DFT results

CsLaSi4 in C222_1, (110) facet, d_slab = 6.7 Å / DFT (PBEsol) (remark: doubtful) / N(E) within ~0.2 eV of E_F 0.304 states/eV per atom
Hf2Zr2TiWN6 in C2 / LAK (remark: doubtful: it includes the strain energy of another functional's geometry) / formation energy per atom -1.49 eV atom⁻¹
WO3 in P-42_1m, N_O (next to 1 W), x_N = 8.33% / TPSS / total spin magnetic moment of the cell 1 μ_B / largest local spin magnetic moment μ_spin 0.498 μ_B
TaVSb2O10 in Cm / LDA+U / calculated VBM–CBM gap 1.13 eV
TiAl in P-3m1, (10-10) surface, 5.1 Å film / DFT (r2SCAN) / E_vac − E_F 4.23 eV
Hf3SSe5 in Cm / PET-OMAD-S+D3(BJ) (machine-learned potential) / softest optical mode frequency at q = 0 (negative if unstable) 59.25 cm^-1
Pt5CdAs in P4/mmm / DFT (PBE) (remark: doubtful: the average over energy may be far from the value at the Fermi level itself, and can even change the other way) / N(E) within ~0.4 eV of E_F 0.432 states/eV per atom
Cu3Ti-type Cu3Sn, (100) facet, d_slab = 8.5 Å / PBE+D3(BJ) (remark: doubtful: it includes the strain energy of another functional's geometry) / γ_surf 1.46 J m-2
ordered HfSn0.5Ge0.5O4 in Pm / DFT (LDA) (remark: doubtful: the cell and its end members may not have kept one structure) / ΔE_mix vs. P21/m HfSnO4 and P21/m HfGeO4 36.00 meV/atom
Ti2Mo2CN in I-4m2, (100) facet, d_slab = 8.5 Å / RPBE / calculated VBM–CBM gap 0.00 eV
Ag in Fm-3m, (111) facet, d_slab = 12.0 Å / DFT (PBE) / N(E) within ~0.2 eV of E_F 0.291 states/eV per atom
InGa2P3 in I-4m2, neutral V_In, 30-atom supercell / DFT (PBEsol) / average outward displacement of the defect's nearest neighbors -0.358 Å / maximum atomic displacement in the host lattice 0.408 Å
spinel CdAl2O4 in Fd-3m, neutral Cd vacancy, 28-atom cell, from the pure elements / SevenNet-0+D3(BJ) (machine-learned potential) / defect formation enthalpy ΔH_f 4.89 eV
PbBi in P4/mmm, (110) facet, d_slab = 15.0 Å / DFT (PBE) / E_vac − E_F 3.91 eV
Bi-I, (11-20) facet, d_slab = 9.1 Å / DFT (LDA) / γ_surf 0.53 J m-2 [measured: Bi (phase not stated): mean surface energy = 0.521 J/m² (512 K, in vacuum or argon)]
Cs2SBr3I3 in R3m / DFT (PBEsol) / volume 36.4 Å³ per atom
Te8Se in C2, (100) facet, d_slab = 3.7 Å / DFT (PBEsol) / nearest-neighbor distance averaged over all atoms 2.733 Å / distance between the top and bottom atomic planes of the slab 1.883 Å / minimum interatomic distance 2.609 Å
ordered MgS0.5Se0.5 in R-3m, (11-20) facet, d_slab = 3.8 Å / DFT (r2SCAN) (remark: doubtful: it includes the strain energy of another functional's geometry) / γ_surf 0.64 J m-2
WVS3Se in P3m1, neutral v_V, 24-atom cell, μ_i = μ_i(pure element) / DFT (LDA) (remark: doubtful: it includes the strain energy of another functional's geometry) / defect formation enthalpy ΔH_f 5.38 eV
2H-WSe2 in P6_3/mmc, neutral V_Se, 24-atom cell, W-rich growth conditions / PBE+D3(BJ) / defect formation enthalpy ΔH_f 2.38 eV
zinc-blende Si0.5Ge0.5, (110) facet, d_slab = 9.8 Å, hydrogen termination / DFT (r2SCAN) / surface energy γ relative to the bulk crystal and gas-phase H2 0.247 J m-2
Ta2O5 in Cmmm, P_O (site 1 of 3), 1 in every 20 substituted / DFT (PBEsol) / unit cell dimension a 3.871 Å / unit cell dimension b 12.92 Å / length of lattice vector c 3.962 Å / average nearest-neighbor distance at the 2-coordinate dopant site 2.021 Å / change in average atomic volume 2.363 %
ordered Hf0.5Zr0.5GeO4 in I-4 / HSE06@PBE / calculated largest energy gap near the Fermi level 5.897 eV / calculated energy gap between occupied and unoccupied states 5.897 eV
TiMo3C4 in P-6m2 / HSEsol / net spin moment 0.13 Bohr magnetons per atom
SnSi2O6 in C222 / rigid-ion Morse (force field) / volume 16.8 Å³ per atom
MgZrN2 in R-3m / DFT (PBEsol) (remark: doubtful: it includes the strain energy of another functional's geometry) / formation energy per atom -1.73 eV atom⁻¹
YAl2N3 in Cmc2_1 / PET-OMat-S (machine-learned potential) / volume 12.6 Å³ per atom
ordered Sb2Se1.5Te1.5 in C2/m, (010) facet, d_slab = 4.1 Å / DFT (PBEsol) / γ_surf 0.23 J m-2
PtNi2 in P-3m1, neutral Pt_Ni, 27-atom supercell / DFT (PBE) / average outward displacement of the defect's nearest neighbors 0.040 Å / maximum atomic displacement in the host lattice 0.088 Å
MgCuSn in F-43m, (110) surface, 11.0 Å film / DFT (LDA) / calculated VBM–CBM gap 0.00 eV
CrB-type HfNi, (001) facet, d_slab = 4.1 Å / DFT (PBE) / N(E) within ~0.2 eV of E_F 1.017 states/eV per atom
Ag4SO in P-43m / PBE+U / volume 22.2 Å³ per atom